Calculations on germanium (dopant: gallium, concentration: 10^20.27 atoms/cm³, growth temperature: 650 °C) with VASP (PBEsol with hybrid band edges) yield a log10 of the holes per cm³ of 20.27.